Simulation summary

ScBiSb2S3Te3 (Pm) was studied in mTASK, where its median optical transition energy E_med equals 3.335 eV.
LiCa₂RuO₆ (I4/m) (-0.8% uniaxial strain along [110]) was studied in GGA-PBEsol, where its net magnetic moment μ equals 0.1 μB per atom.
ordered Mg₀.₃₇₅Zn₀.₆₂₅S (R3m) was studied in GGA-PBEsol, where its volume equals 20 Å³/atom.
Within GGA-PBEsol, VRh₈ (I4/mmm) (at 3 GPa) is found to have a density of states N(E) averaged over approximately EF ± 0.2 eV of 1.068 states/eV per atom.